Computed values

| Compound | Symmetry | Case | Theory | Remark | Result | experimental value |
|---|---|---|---|---|---|---|
| orthorhombic CdHgMg2Te4 | Pmn2_1 | - | r2SCAN+rVV10 | - | V/N 34.0 Å3/atom | - |
| monoclinic AlAg5S4 | P2_1 | - | r2SCAN+rVV10 | - | theoretical density 5.72 g/cm3; signed distance to the hull of all other phases (positive above) 29 meV/atom; cohesive energy 3.59 eV per atom | - |
| tetragonal Th4LaN5 | I4/m | - | DFT (r2SCAN) | - | theoretical density 10.80 g/cm3; signed distance to the hull of all other phases (positive above) 11 meV/atom; cohesive energy 6.87 eV per atom; electronic DOS g(E_F) 0.41 per eV per atom | - |
| rutile-type iron dioxide | - | transition: Néel | HSE06 fit to orders | - | molecular-field Néel point (HSE06 fit to ordered spin states) 604 K; Curie-Weiss temperature from HSE06 energy mapping -502 K; width of the magnon spectrum from mapping HSE06 energies of magnetic orders onto a spin model 79 meV; spin-wave speed c from a spin model fitted to HSE06 energies of magnetic orderings 31.2 km s⁻¹ | - |
| tetragonal titanium disilicide (TiSi2) | I4_1/amd | spin-unpolarized | DFT (r2SCAN) | - | theoretical density 4.07 g/cm3; cohesive energy 5.22 eV per atom; electronic DOS g(E_F) 0.277 per eV per atom | TiSi2 (orthorhombic, Fddd): density 4.13 g/cm³ (X-ray density) |
| MgVO2 | C2/m | - | r2SCAN+U | - | highest magnetic moment on any atom 2.17 Bohr magnetons; magnetisation μ_0M 0.00 T; E(lowest non-FM order) − E(FM) -237 meV per magnetic atom | - |
| tetragonal GaZnCo4MoTa | P4/mmm | - | DFT (r2SCAN) | - | theoretical density 10.65 g/cm3; cohesive energy 4.77 eV per atom; electronic DOS g(E_F) 0.198 per eV per atom | - |
| Cu5AlTe4 | P-42m | - | DFT (r2SCAN) | - | magnetization M 0.00 μ_B/atom | - |
| orthorhombic TeSO | Pbca | - | r2SCAN+rVV10 | - | magnetization M 0.00 μ_B/atom | - |
| monoclinic ScHfC2N5 | P2_1/m | - | r2SCAN+rVV10 | - | V/N 10.7 Å3/atom | - |
| tetragonal MnCr2As2 | P4_2/nmc | - | r2SCAN+rVV10 | - | magnetization M 0.00 μ_B/atom | - |
| tetragonal InCr2Ti | P4mm | - | DFT (r2SCAN) | the magnetic order is undecided | magnetization M 0.00 μ_B/atom | - |
| orthorhombic Al2Ba2Se5 | Pbca | - | DFT (r2SCAN) | - | E_f -1.72 eV per atom | - |
| rhombohedral Ge3TaSb23Se43 | R3 | - | r2SCAN+rVV10 | - | calculated energy gap of a single layer in vacuum 0.97 eV | - |
| orthorhombic SnBa2GeO6 | Pnma | - | DFT (r2SCAN) | - | E_f -2.44 eV per atom | - |
| trigonal CrGaMnCoN4 | P3m1 | - | DFT (r2SCAN) | - | highest magnetic moment on any atom 2.81 Bohr magnetons; magnetisation μ_0M 0.00 T; E(lowest non-FM order) − E(FM) -54 meV per magnetic atom | - |